Calculated properties

lithium metasilicate (space group Cmc2_1) / Meep, on r2SCAN with the gap of HSE06 / flat-lens zone efficiency at λ = 365 nm: 21.6 %
La3SiN4F (space group Pnma), gap: G0W0, wavelength: 365, pitch: 164, height: 292 / Meep, on r2SCAN with the gap of G0W0@r2SCAN / flat-lens zone efficiency at λ = 365 nm: 88 %